methylated amorphous SiO2 with 2.8 Si-CH3/nm² and 1.4 OH/nm² (model of SiOCH), bis(acetylacetonato)dicarbonylruthenium adsorbed on a full inhibitor layer of (dimethylamino)trimethylsilane (bound by SiMe3(NMe2) + H* → SiC3H9* + C2H7N; 0.7 per nm²), 1.45 nm² slab cell, gas phase at 10 Pa
functional: transition-state theory on rev-vdW-DF2//r2SCAN+rVV10
remark: not checked against measurements; one patch of a glass that a learned potential made; the slab may have a lower form; with estimated vibrations
log10 of the equilibrium fractional coverage by the intact molecule at 250 °C, ignoring reactions: -7.0